Computed values

According to DFT-LDA, RuPd3GeSi3 in R3 has a density of electronic states g(E) within roughly 0.2 eV on either side of the Fermi level of 0.437 states/eV per atom. At the GGA-PBEsol level, a nanosheet of NbWTe4 (uniaxial strain of +1% in the sheet plane, transverse to the shortest primitive vector) shows a density of electronic states g(E) within roughly 0.2 eV on either side of the Fermi level of 0.715 states/eV per atom, a strain energy of 0.872 meV per atom and a uniaxial stress as force per unit width (positive for tension) of 0.769 N/m. At the SG4 level, monoclinic W2Co2NiRh in C2 shows a density of electronic states g(E) within roughly 0.2 eV on either side of the Fermi level of 1.057 states/eV per atom. According to rVV10+SOC, Mo2RhS2Se4 in P3m1 has a density of electronic states g(E) within roughly 0.2 eV on either side of the Fermi level of 0.309 states/eV per atom. According to BEEF-vdW, tetragonal BaNiPb3 in I4mm (constrained to the BaPdPb3 lattice) has a density of electronic states g(E) within roughly 0.2 eV on either side of the Fermi level of 0.455 states/eV per atom. At the GGA-PBEsol level, cubic Pb2CrWO6 in Fm-3m (uniaxial [110] strain of +0.8%) shows a density of electronic states g(E) within roughly 0.2 eV on either side of the Fermi level of 0.201 states/eV per atom, a near-E_F spin polarization of -93.52 %, a highest spin magnetic moment among all atomic sites of 2.303 Bohr magnetons, a strain energy of 0.354 meV per atom and an axial stress under uniaxial loading (tensile positive) of 1.386 GPa. According to r²SCAN, trigonal RuNb3C2N2 in P3m1 has a density of electronic states g(E) within roughly 0.2 eV on either side of the Fermi level of 0.427 states/eV per atom. According to r²SCAN, tetragonal Gd2Li2In in P4/mbm has a density of electronic states g(E) within roughly 0.2 eV on either side of the Fermi level of 0.480 states/eV per atom, a near-E_F spin polarization of -12.71 %, a Voigt–Reuss–Hill shear modulus of 12.90 GPa, a VRH Young's modulus of 34.94 GPa, a single-crystal elastic constant C11 of 49.13 GPa and a single-crystal elastic constant C12 of 45.35 GPa. According to GGA-PBEsol, cubic Hf2Zr6ON in Fm-3m (uniaxial [110] strain of +1%) has a density of electronic states g(E) within roughly 0.2 eV on either side of the Fermi level of 0.773 states/eV per atom, a strain energy of 1.059 meV per atom and an axial stress under uniaxial loading (tensile positive) of 1.965 GPa. At the optPBE-vdW level, TiAu6Ag in C2/m shows a density of electronic states g(E) within roughly 0.2 eV on either side of the Fermi level of 0.534 states/eV per atom. According to N12, tetragonal CuSe in I4/m has a density of electronic states g(E) within roughly 0.2 eV on either side of the Fermi level of 0.344 states/eV per atom. At the GGA-PBEsol level, MgCd4O5 in I4/m (-2% uniaxial strain along [100]) shows a density of electronic states g(E) within roughly 0.2 eV on either side of the Fermi level of 0.118 states/eV per atom, a strain energy of 2.390 meV per atom and an axial stress under uniaxial loading (tensile positive) of -3.044 GPa. According to HSE, trigonal PdAuSb2 in P-3m1 (at 2 GPa) has a density of electronic states g(E) within roughly 0.2 eV on either side of the Fermi level of 0.318 states/eV per atom and a mean Fermi speed of 9.157 10⁵ m/s. According to r²SCAN, tetragonal Ti4CrPt3 in P4/mmm has a density of electronic states g(E) within roughly 0.2 eV on either side of the Fermi level of 0.976 states/eV per atom. At the r²SCAN level, monoclinic MnCoPd2Ni2 in P2/m shows a density of electronic states g(E) within roughly 0.2 eV on either side of the Fermi level of 0.642 states/eV per atom, a near-E_F spin polarization of -52.97 % and a highest spin magnetic moment among all atomic sites of 3.731 Bohr magnetons. According to OFR2, hexagonal Ru2B3 in P63/mmc ((11-20) in-plane biaxial strain of +2%) has a density of electronic states g(E) within roughly 0.2 eV on either side of the Fermi level of 0.220 states/eV per atom, a strain energy of 15.24 meV per atom and a direction-averaged in-plane stress σ_ip (positive for tension) of 12.93 GPa.